Simulation summary

orthorhombic ordered Rb0.5Li0.5NpSe2 (Cmcm) | r2SCAN+rVV10 | density of states effective mass for electrons 0.68 m₀ | conduction band effective density of states N_c at 300 K 1.4e+19 cm⁻³ | separation between the lowest conduction band and the next one of the same spin 0.61 eV | hole mass 0.33 m₀ | hole density-of-states effective mass 2.0 m₀ | VB effective density of states at 300 K 7e+19 cm⁻³
trigonal lanthanum copper aluminum oxide La3CuAl2O9 (P-3m1) | DFT (r2SCAN) | density of states effective mass for electrons 2.1 m₀ | conduction band effective density of states N_c at 300 K 7.5e+19 cm⁻³ | separation between the lowest conduction band and the next one of the same spin 0.23 eV | hole mass 1.7 m₀ | hole density-of-states effective mass 3.5 m₀ | VB effective density of states at 300 K 1.6e+20 cm⁻³
monoclinic sodium cerium magnesium sulfide Na2CeMgS4 (P2/m) | DFT (r2SCAN) | density of states effective mass for electrons 39 m₀ | conduction band effective density of states N_c at 300 K 6e+21 cm⁻³ | energy separation to the next conduction band 0.00 eV | hole mass 2.4 m₀ | hole density-of-states effective mass 7.3 m₀ | VB effective density of states at 300 K 5e+20 cm⁻³
triclinic C8H5ClN4 (P-1) | r2SCAN+rVV10 | density of states effective mass for electrons 5.9 m₀ | conduction band effective density of states N_c at 300 K 3.6e+20 cm⁻³ | energy separation to the next conduction band 0.03 eV | hole mass 2.3 m₀ | hole density-of-states effective mass 5.2 m₀ | VB effective density of states at 300 K 3e+20 cm⁻³
triclinic Ag2HF3 (P-1) | DFT (r2SCAN) | density of states effective mass for electrons 0.54 m₀ | conduction band effective density of states N_c at 300 K 1e+19 cm⁻³ | energy separation to the next conduction band 3.20 eV | hole mass 6.9 m₀ | hole density-of-states effective mass 9.4 m₀ | VB effective density of states at 300 K 7.2e+20 cm⁻³
tetragonal copper aluminum telluride CuAlTe2 (I-42d) | r2SCAN+rVV10 | density of states effective mass for electrons 1.3 m₀ | conduction band effective density of states N_c at 300 K 3.9e+19 cm⁻³ | energy separation to the next conduction band 0.00 eV | hole mass 0.56 m₀ | hole density-of-states effective mass 0.75 m₀ | VB effective density of states at 300 K 1.6e+19 cm⁻³
orthorhombic CrKRb2OF5 (Fmm2) | r2SCAN+U | density of states effective mass for electrons 4.7 m₀ | conduction band effective density of states N_c at 300 K 2.5e+20 cm⁻³ | separation between the lowest conduction band and the next one of the same spin 1.87 eV | absolute energy difference between the majority- and minority-spin conduction band edges 1.68 eV | hole mass 13 m₀ | hole density-of-states effective mass 7.2 m₀
tetragonal CaCoCmO4 (I4mm) | r2SCAN+U | density of states effective mass for electrons 2.3 m₀ | conduction band effective density of states N_c at 300 K 8.5e+19 cm⁻³ | separation between the lowest conduction band and the next one of the same spin 0.61 eV | hole mass 3.7 m₀ | hole density-of-states effective mass 5.2 m₀ | VB effective density of states at 300 K 3e+20 cm⁻³